compound, symmetry, system, theory, result
Sn2SSe3, P3m1, -, PBEsol+D3(BJ), calculated width of the largest electronic gap close to EF 0.547 eV; calculated occupied-unoccupied gap 0.547 eV
Mo3Nb2VS12, -, 2D form, r²SCAN, formation energy from the elements -1.05 eV per atom